Computed values

At the r2SCAN level, tetragonal Ca1 Ga1 In2 [P4/mmm, no. 123] shows a colour CIELAB (L*) of 93, a colour CIELAB (a*) of 0.00, a colour CIELAB (b*) of 1 and a colour CIELAB (C*) of 1.
According to r2SCAN, Y3Au2Al3 [P-62m] has an elastic constant (C11) of 112 GPa, an elastic constant (C12) of 63.3 GPa, an elastic constant (C13) of 77.3 GPa, an elastic constant (C33) of 93.9 GPa and an elastic constant (C44) of 63.7 GPa.
At the r2SCAN shifted to the HSE06 gap level, monoclinic C3 Na2 O2 [C2/c, no. 15] shows an onset of direct absorption at 1 per μm of 5.20 eV, a theoretical onset above band gap of 0.11 eV, an onset of direct absorption at 10 per μm of 5.62 eV, a direct absorption at 589 nm of 0.00 per μm and an efficiency of an ideal solar cell 0.5 μm thick by direct absorption of 0.0 %.
At the r2SCAN level, cubic Al2 Mg3 [P4₁32, no. 213] shows an interband ε2 (3 eV) of 6.5 and an interband ε2 (5 eV) of 1.3.
According to r2SCAN, La2PdAu [P21/m] has an interband ε2 (3 eV) of 9.0 and an interband ε2 (5 eV) of 5.4.
When Ca2 N8 Si5 (Cc) is measured, the optical gap is 4.44 eV (monoclinic). At the HSE06 level, monoclinic Ca2 N8 Si5 [Cc, no. 9] shows a theoretical band gap of 4.67 eV.
At the r2SCAN level, orthorhombic H2 S1 Th1 [Pmmn, no. 59] shows a nearest neighbours (H–H) of 2.23 Å, a nearest neighbours (Th–H) of 2.31 Å and a nearest neighbours (H–S) of 2.84 Å.
At the r2SCAN+rVV10 level, orthorhombic As2 Mn1 Sr2 [Ibam, no. 72] shows a bulk modulus of 50 GPa.